## Sc3FeC3 (Cmcm), Mo substitutional on Fe, site fraction 1/4
GGA-PBEsol results
density of states within about 0.4 eV of the Fermi level: 0.579 states/eV per atom
spin polarisation near the Fermi level: -4.23 %
net spin moment of the cell: 0.594 μB
largest spin moment on one atom: 0.541 μB

## Ag5Al7 (Pm), Pt substitutional on Ag (site 4 of 5), site fraction 1/10
HSE results
density of states within about 0.4 eV of the Fermi level: 0.268 states/eV per atom

## AgSi2Bi2As (Cc)
OFR2 results
density of states within about 0.4 eV of the Fermi level: 0.254 states/eV per atom

## AuCu2InS4 (I-42m), neutral Au vacancy, supercell of 32 atoms
AM05 results
remark: doubtful: the average over energy may be far from the value at the Fermi level itself, and can even change the other way
density of states within about 0.4 eV of the Fermi level: 0.626 states/eV per atom

## Ca5Sb3 (P63/mcm)
MS-PBEl results
density of states within about 0.4 eV of the Fermi level: 0.265 states/eV per atom

## NbCrN (P4/nmm), W substituting for Cr, 1 in 8
GGA-PBEsol results
density of states within about 0.4 eV of the Fermi level: 0.383 states/eV per atom

## CoAg2Al2 (Fmmm)
r²SCAN results
density of states within about 0.4 eV of the Fermi level: 0.440 states/eV per atom
spin polarisation near the Fermi level: -23.24 %
largest spin moment on one atom: 2.070 μB

## Sr2PtAuN (P4/mmm), neutral Au-on-Sr antisite, supercell of 30 atoms
r²SCAN results
density of states within about 0.4 eV of the Fermi level: 0.387 states/eV per atom